Computed values

Q: What does r2SCAN+U+rVV10 give for Bi2CoO3(SO4) in Pbcm, no. 57?
A: The slope of Eg versus pressure is 2.0 meV/GPa, the theoretical bandgap volume deformation potential αV is -0.14 eV, the theoretical logarithmic volume derivative of the minimum direct bandgap is -0.14 eV, the logarithmic volume derivative of the magnetic moment is 0.04 and the bulk modulus (K) is 66.3 GPa.

Q: What does DFT (r2SCAN) give for ThCu2In in P63/mmc, no. 194?
A: The volume per atom is 19.9 Å^3/atom.

Q: What does r2SCAN shifted to the HSE06 gap give for MnCN2 in R-3m, no. 166?
A: The index of refraction at 589 nm for light polarized perpendicular to the c-axis is 1.89 and the refractive index at 589 nm for light polarized along c is 2.78.

Task: estimate the DFT (r2SCAN) result for Ca2RuSi2 in C2/m, no. 12.
Answer: ρλ figure of merit along the worst transport axis 39.4 ×10⁻¹⁶ Ω m²